Calculated properties

compound; symmetry; functional; remark; electron band mass [m_e]
monoclinic LaNaSeS; C2/m; LDA; doubtful; 0.54